Computed values

## VAu in Pmma
DFT-HSE06 results
remark: without LO-TO splitting
maximum zone-center phonon frequency (no LO-TO splitting): 239 cm⁻¹